{"formula": "dissociation of adsorbed Ir(cyclo[CCHCHCHCH])(C2H4)2 into Ir(C2H4)2* and cyclo[CCHCHCHCH]* on Ir(111)", "xc": "rev-vdW-DF2", "remark": "the saddle has no imaginary mode on a rigid slab; the saddle is mainly another motion than the bond's breaking", "Ir-C separation at the saddle point for the dissociating bond [Å]": 3.17, "net charge on the adsorbate at the saddle point (Bader partitioning) [e]": 0.02, "ZPE correction to E_a,fwd [eV]": -0.06}
{"formula": "reaction IrCp(CO)2* + H* → Ir(CO)2* + CpH* on Si-terminated IrSi(011) (axes b < a < c)", "xc": "rev-vdW-DF2", "remark": "the saddle is only one stage's, and another may be higher; DFT didn't follow the whole path; an earlier saddle may be higher", "Ir-C separation at the saddle point for the dissociating bond [Å]": 2.36, "d(C–H) at the transition state for the incipient bond [Å]": 1.44, "rigid-slab imaginary frequency at the first-order saddle point, given as a positive number [cm⁻¹]": 998, "net charge on the adsorbate at the saddle point (Bader partitioning) [e]": -1.45, "ZPE correction to E_a,fwd [eV]": -0.07}